## VCu$_3$ (space group No. 194)
BLYP+SOC results
remark: not the ground state; doubtful: it includes the strain energy of another functional's geometry
ΔE relative to P4/mmm: 113.2 meV per atom